DFT-PBE run on LaRu2Cd2B [P4/mmm], point defect Ag_{Ru}, 1 out of 8 finished: near-Fermi-level density of states (DOS, window half-width ≈ 0.4 eV) = 0.555 states/eV per atom
DFT-PBEsol run on rock-salt ZrC [Fm-3m], (001) surface, 11.7 Å film finished: surface energy = 1.83 J/m2; vs measured: ZrC (Fm-3m): mean surface energy = 0.9 J/m²
DFT-PBEsol run on HfWN2 [P-6m2] finished: Debye temperature derived from elastic moduli = 559.5 K
DFT-PBE run on c-Si finished: incompressibility = 89 GPa; vs measured: bulk modulus = 98.8 GPa (isothermal)
HSEsol run on SnSi2Ge3 [I-4m2] finished: theoretical direct band gap = 0.719 eV
DFT-r2SCAN run on δ-TiN (remark: doubtful: it includes the strain energy of another functional's geometry) finished: heat of formation = -1.96 eV/atom; vs measured: formation enthalpy = -337.9 kJ/mol (fcc metal lattice, 298 K)
DFT-PBEsol run on PtNiGeSi [Pmc2_1] finished: unit-cell parameter a = 3.508 angstrom, cell length b = 5.897 angstrom, unit-cell edge length c = 5.411 angstrom, calculated density = 10.52 g/cm³, nearest-neighbor distance averaged over all atoms = 2.339 angstrom, min. internuclear distance = 2.328 angstrom
DFT-PBE run on Pb2Si3Ge5 [Cm] finished: average distance d_avg from Pb to the 4 nearest atoms = 2.737 angstrom